* monoclinic Mg<sub>6</sub>ZnAl [No. 12], substitutional Ga on the Zn site (Ga<sub>Zn</sub>), 1/4 substitution: SG4 substitution energy E<sub>sub</sub> -0.25 eV
* tetragonal TaNbCrRu [No. 99]: MACE-MPA-0 (machine-learned potential) bulk modulus B 250 GPa